Simulation summary

overall reaction RuF5(g) + (9/2) SiHCl3(g) = RuSi(s) + (9/4) SiCl4(g) + (5/4) SiF4(g) + (9/2) HCl(g) by r2SCAN+rVV10//rev-vdW-DF2 (remark: this method missed its lab check, putting depositions too far uphill) -> ΔE<sub>rxn</sub> (electronic) -8.53 eV, reaction Gibbs energy at 200 °C with all gaseous species at partial pressures of 1 bar -9.66 eV, reaction Gibbs energy at 300 °C with all gaseous species at partial pressures of 1 bar -9.88 eV, reaction Gibbs energy at 400 °C with all gaseous species at partial pressures of 1 bar -10.10 eV
TaSi<sub>2</sub>(s) formation via TaF<sub>5</sub>(g) + 13/2 SiH<sub>3</sub>Cl(g) → TaSi<sub>2</sub>(s) + 5/4 SiF<sub>4</sub>(g) + 13/4 SiH<sub>2</sub>Cl<sub>2</sub>(g) + 13/2 H<sub>2</sub>(g) by r2SCAN+rVV10//rev-vdW-DF2 (remark: this method missed its lab check, putting depositions too far uphill) -> ΔE<sub>rxn</sub> (electronic) -3.38 eV, reaction Gibbs energy at 200 °C with all gaseous species at partial pressures of 1 bar -4.90 eV, reaction Gibbs energy at 300 °C with all gaseous species at partial pressures of 1 bar -5.19 eV, reaction Gibbs energy at 400 °C with all gaseous species at partial pressures of 1 bar -5.48 eV
reaction Ir(acac)(CO)2(g) + 9/2 O2(g) → Ir(s) + 6 CO2(g) + CO(g) + 7/2 H2(g), acac: acetylacetonate by optB88-vdW//rev-vdW-DF2 (remark: this method missed its lab check, putting depositions too far uphill) -> ΔE<sub>rxn</sub> (electronic) -16.91 eV, reaction Gibbs energy at 200 °C with all gaseous species at partial pressures of 1 bar -20.35 eV, reaction Gibbs energy at 300 °C with all gaseous species at partial pressures of 1 bar -20.94 eV, reaction Gibbs energy at 400 °C with all gaseous species at partial pressures of 1 bar -21.54 eV
reaction MoOF4(g) + 1/2 (CH3)2NNH2(g) → Mo(s) + CO(g) + 1/2 N2(g) + 4 HF(g) by RPBE//rev-vdW-DF2 (remark: this method missed its lab check, putting depositions too far uphill) -> ΔE<sub>rxn</sub> (electronic) 2.83 eV, reaction Gibbs energy at 200 °C with all gaseous species at partial pressures of 1 bar -0.09 eV, reaction Gibbs energy at 300 °C with all gaseous species at partial pressures of 1 bar -0.65 eV, reaction Gibbs energy at 400 °C with all gaseous species at partial pressures of 1 bar -1.21 eV
reaction Ru(C6H6)(tmm)(g) + 4 (CH3)2NNH2(g) → Ru(s) + C6H6(g) + 4 CH3NCH2(g) + 4 HCN(g) + 7 H2(g), tmm: trimethylenemethane by r2SCAN+rVV10//rev-vdW-DF2 (remark: this method missed its lab check, putting depositions too far uphill) -> ΔE<sub>rxn</sub> (electronic) 6.94 eV, reaction Gibbs energy at 200 °C with all gaseous species at partial pressures of 1 bar -2.65 eV, reaction Gibbs energy at 300 °C with all gaseous species at partial pressures of 1 bar -4.23 eV, reaction Gibbs energy at 400 °C with all gaseous species at partial pressures of 1 bar -5.84 eV
the reaction WBr5(g) + 2 SiH3N(CH3)2(g) → WSi2(s) + 2 HN(CH3)2(g) + 5/2 Br2(g) + 2 H2(g) by RPBE//rev-vdW-DF2 (remark: this method missed its lab check, putting depositions too far uphill) -> ΔE<sub>rxn</sub> (electronic) 2.33 eV, reaction Gibbs energy at 200 °C with all gaseous species at partial pressures of 1 bar 0.52 eV, reaction Gibbs energy at 300 °C with all gaseous species at partial pressures of 1 bar 0.14 eV, reaction Gibbs energy at 400 °C with all gaseous species at partial pressures of 1 bar -0.23 eV
the reaction RhCp(CO)2(g) + 5 O2(g) → Rh(s) + 5 CO2(g) + 2 CO(g) + 5/2 H2(g) by rev-vdW-DF2 (remark: this method missed its lab check, putting depositions too far uphill) -> ΔE<sub>rxn</sub> (electronic) -18.99 eV, reaction Gibbs energy at 200 °C with all gaseous species at partial pressures of 1 bar -21.31 eV, reaction Gibbs energy at 300 °C with all gaseous species at partial pressures of 1 bar -21.71 eV, reaction Gibbs energy at 400 °C with all gaseous species at partial pressures of 1 bar -22.13 eV
the reaction Co(CH2CHCH2)(CO)3(g) + Al(CH3)3(g) → CoAl(s) + 3 C2H2(g) + 3 CO(g) + 4 H2(g) by rev-vdW-DF2 (remark: this method missed its lab check, putting depositions too far uphill) -> ΔE<sub>rxn</sub> (electronic) 9.50 eV, reaction Gibbs energy at 200 °C with all gaseous species at partial pressures of 1 bar 3.58 eV, reaction Gibbs energy at 300 °C with all gaseous species at partial pressures of 1 bar 2.56 eV, reaction Gibbs energy at 400 °C with all gaseous species at partial pressures of 1 bar 1.54 eV
reaction Co(Me-amd)2(g) → Co(s) + 2 CH3CN(g) + C2H4(g) + 2 HCN(g) + 3 H2(g), Me-amd: N,N'-dimethylacetamidinate by rev-vdW-DF2 (remark: this method missed its lab check, putting depositions too far uphill) -> ΔE<sub>rxn</sub> (electronic) 4.94 eV, reaction Gibbs energy at 200 °C with all gaseous species at partial pressures of 1 bar -0.68 eV, reaction Gibbs energy at 300 °C with all gaseous species at partial pressures of 1 bar -1.65 eV, reaction Gibbs energy at 400 °C with all gaseous species at partial pressures of 1 bar -2.61 eV
reaction 2 RuH2(PF3)4(g) + 3/2 Si2H6(g) → Ru2Si3(s) + 8 PF3(g) + 13/2 H2(g) by rev-vdW-DF2 (remark: this method missed its lab check, putting depositions too far uphill) -> ΔE<sub>rxn</sub> (electronic) 0.48 eV, reaction Gibbs energy at 200 °C with all gaseous species at partial pressures of 1 bar -7.32 eV, reaction Gibbs energy at 300 °C with all gaseous species at partial pressures of 1 bar -8.79 eV, reaction Gibbs energy at 400 °C with all gaseous species at partial pressures of 1 bar -10.24 eV
the reaction TiCpCl3(g) + 21/2 SiH2Cl2(g) → TiSi2(s) + CpH(g) + 7 SiHCl3(g) + 3/2 SiCl2(g) + 13/2 H2(g) by RPBE//rev-vdW-DF2 (remark: this method missed its lab check, putting depositions too far uphill) -> ΔE<sub>rxn</sub> (electronic) 2.68 eV, reaction Gibbs energy at 200 °C with all gaseous species at partial pressures of 1 bar 0.26 eV, reaction Gibbs energy at 300 °C with all gaseous species at partial pressures of 1 bar -0.18 eV, reaction Gibbs energy at 400 °C with all gaseous species at partial pressures of 1 bar -0.63 eV
reaction Ru(tmm)(CO)3(g) + 6 Al(C2H5)3(g) → RuAl6(s) + CH3C(CH2)CH3(g) + 10 C2H4(g) + 8 C2H6(g) + 3 CO(g), tmm: trimethylenemethane by rev-vdW-DF2 (remark: this method missed its lab check, putting depositions too far uphill) -> ΔE<sub>rxn</sub> (electronic) 1.87 eV, reaction Gibbs energy at 200 °C with all gaseous species at partial pressures of 1 bar -7.87 eV, reaction Gibbs energy at 300 °C with all gaseous species at partial pressures of 1 bar -9.76 eV, reaction Gibbs energy at 400 °C with all gaseous species at partial pressures of 1 bar -11.60 eV